Computed values

| Compound | Space group | Case | Functional | Remark | Result |
|---|---|---|---|---|---|
| monoclinic ZrO$_2$ | - | v$_{\mathrm{O}}$ center, charge -1, spin 1/2, on the O site with 4 Zr at a mean 2.21 Å, about C1 symmetry, nucleus: Zr with 7 O at 2.05 to 2.29 Å, 5.81 Å from the atom with the most spin | DD-PBE0 on HSE06 geometries | not checked against measurements | quadrupolar coupling constant of ⁹¹Zr -24.5 MHz |
| ordered Hf$_{0.5}$Zr$_{0.5}$O$_2$ | Pc | (v$_{\mathrm{O}}$ + v$_{\mathrm{Zr}}$) complex, polar orthorhombic phase, Hf and Zr in alternate (001) planes, charge -1, spin 1/2, on the O site with 1 Hf and 2 Zr at a mean 2.11 Å, about C1 symmetry, nucleus: Zr with 7 O at 2.07 to 2.27 Å, 3.79 Å from the atom with the most spin | PBEsol on HSE06 geometries | this charge is never the stable one | quadrupolar coupling constant of ⁹¹Zr 16.0 MHz; net spin within the atom's Voronoi cell 0.006 electrons |